When the Al(CH$_{3}$)BrCl* → AlBrCl* + CH$_{3}$* reaction on aluminum-terminated γ-TiAl(110) is calculated with optB88-vdW//rev-vdW-DF2 (remark: this method puts whole depositions too far uphill), the ΔE of reaction with adsorbates at infinite separation is 0.30 eV.